Calculated properties

We ran DD-r2SCAN on the Mg$_\text{Si}$–P$_\text{C}$ pair in 4H-SiC (on the quasi-cubic site of C and the quasi-cubic site of Si, net spin 2 μB at charge +1 and 1 μB at charge 0) (remark: the spin is unsure; from an extrapolated curve; such barriers missed their lab check, and real ones can be far lower) and found that its E$_b$,p (classical, CC diagram, q = 0 before capture) is 0.04 eV.